Computed values

compound  space group  functional  remark  E$_{form}$ [eV per atom]
As1 Pb4 Sb3 Sr2  Cm  PET-OMAD-S (machine-learned potential)  -  -0.45
ScZn2BiO6  R3  RPA@r2SCAN  -  -1.96
Cd1 In1 Li2  F-43m  DFT (r2SCAN)  -  -0.34
SnPt3O8  C2/m  DFT (LDA)  -  -1.13
LiCO3  R-3c  DFT (LDA)  -  -1.62
NiCo2Al3  P4/mmm  RPA@r2SCAN  -  -0.53
Mg1 Sr1 Zn2  R-3m  DFT-PBEsol  -  -0.13
Ca4Pd  Pm-3m  hybrid DFT (HSE06)  -  -0.32
Cu3 O2 Tl1  P2  PBEsol+D3  doubtful: it includes the strain energy of another functional's geometry  -0.31
B6 Ti2 V1  P6/mmm  hybrid DFT (HSE06)  doubtful: it includes the strain energy of another functional's geometry  -1.03
Mo1 Si1 Ti1  Fmmm  PET-OMAD-S (machine-learned potential)  -  -0.61
Ag1 Ga5 Sc3  P-62m  DFT (r2SCAN)  -  -0.59
Cd1 Ga1 In1 O4  Imma  hybrid DFT (HSE06)  doubtful: it includes the strain energy of another functional's geometry  -1.62
B3 C1 Zr4  P2/m  MACE-MPA-0 (machine-learned potential)  -  -0.47
Co3 Nb2 Ni3  C222  MS0  -  -0.26
ordered Ta$_{0.5}$Nb$_{0.5}$W  Imm2  MS2  -  -0.06
Fr2 I6 K1 Sc1  Fm-3m  SCAN  doubtful: it includes the strain energy of another functional's geometry  -1.75
Ga1 In2 P1 Sb2  I-4m2  DFT-PBEsol  -  -0.10
Ba1 Ga6 Sr5  Cm  PET-OMAD-S (machine-learned potential)  -  -0.41
CdHgZnTe3  Imm2  DFT-PBEsol  -  -0.30
Cs1 I6 K2 Tl3  Cm  DFT (r2SCAN)  -  -1.33
Pd2InGa  Fm-3m  SevenNet-0 (machine-learned potential)  -  -0.53
Al3 Nb1 Pd6 Ta2  Cmmm  PET-OMAD-S (machine-learned potential)  -  -0.61
Au1 C2 In1 Ti4  P-6m2  AM05  -  -0.70